crystal & symmetry & system & method & volume [Å³/atom] \\
\hline
Pb4S3Te & C2/m & +1.5% uniaxial strain along [100] & CHGNet 0.3.0 (machine-learned potential) & 29.3 \\
LaYSbBi & R3m & - & HSE06 & 33.0 \\